Simulation summary

MnS (R-3m), +3.6% equibiaxial strain in (0001), other strain components zero | PBEsol | electron effective mass m* 0.86 m_e